Computed values

formula; case; method; remark; Gibbs energy of activation at 25 °C taken as the largest increase from the reactants or any preceding minimum [kJ/mol]
the aqueous cleavage of the Ge-Sn bond of GeH3-SnH3 (a cluster model of GeSn) by HF; 3 further explicit waters, etchant at 1 mol/L, an alternative to the lowest path found, direct path with no adduct; PBE0-D3(BJ)/SMD//B3LYP-D4; "this method missed its lab check; rough, as a constrained structure stands in for a saddle"; 148.0